Simulation summary

1. regular Si-O bond near the interface of SiO2 on the polar faces of 4H-SiC (model 3), 0.2 Å into the amorphous SiO2 from interface 1, the Si face, (0001), of 4H-SiC against SiO2, total charge 0, reaction: Si-O + NH3 → Si-NH2 + H-O: HSE06 + transition-state theory with a kT/h prefactor (remark: one path at one site in one model; the bonds that change differ from those named; not checked against measurements) log₁₀ of the forward reaction rate (s⁻¹) including zero-point energy at 125 °C -13.0, log₁₀ of the forward reaction rate (s⁻¹) including zero-point energy at 400 °C -2.2, log10 of the backward rate constant in s⁻¹, including ZPE correction, at 125 °C -0.6, log10 of the backward rate constant in s⁻¹, including ZPE correction, at 400 °C 5.2
2. SiO2 on Si0.75Ge0.25(110) strained to the silicon lattice, Si dangling bond (backed by three Si, a centre of the Pb family) near the interface, 0.9 Å into the Si0.75Ge0.25 from interface 1, total charge 0, reaction: Si-H + H′2 → Si-H′ + HH′: r2SCAN + transition-state theory with a kT/h prefactor (remark: one path at one site in one model; the same calculation in HSE06 missed its lab check) log₁₀ of the forward reaction rate (s⁻¹) including zero-point energy at 125 °C -20.0, log₁₀ of the forward reaction rate (s⁻¹) including zero-point energy at 400 °C -6.3, log10 of the backward rate constant in s⁻¹, including ZPE correction, at 125 °C -19.6, log10 of the backward rate constant in s⁻¹, including ZPE correction, at 400 °C -6.1
3. Ge dangling bond back-bonded to two Ge and one O near the Al2O3/Ge(001) interface, 0.3 Å into the Ge from interface 2, the lower (001) face of Ge against Al2O3, total charge 0, reaction: Ge-H + H′2 → Ge-H′ + HH′: HISS + transition-state theory with a kT/h prefactor (remark: one path at one site in one model; more than one step, with one saddle converged; not checked against measurements) log₁₀ of the forward reaction rate (s⁻¹) including zero-point energy at 125 °C -12.5, log₁₀ of the forward reaction rate (s⁻¹) including zero-point energy at 400 °C -1.9, log10 of the backward rate constant in s⁻¹, including ZPE correction, at 125 °C -12.5, log10 of the backward rate constant in s⁻¹, including ZPE correction, at 400 °C -1.9
4. oxygen vacancy near the Al2O3/GaN(0001) interface, 1.1 Å into the amorphous Al2O3 from interface 1, the Ga face, (0001), of GaN against Al2O3, total charge +2, reaction: H in the O vacancy + H on a nearby anion → the vacancy + H2: HISS + transition-state theory with a kT/h prefactor (remark: one path at one site in one model; not checked against measurements) log₁₀ of the forward reaction rate (s⁻¹) including zero-point energy at 125 °C 5.1, log₁₀ of the forward reaction rate (s⁻¹) including zero-point energy at 400 °C 8.5, log10 of the backward rate constant in s⁻¹, including ZPE correction, at 125 °C 7.4, log10 of the backward rate constant in s⁻¹, including ZPE correction, at 400 °C 9.9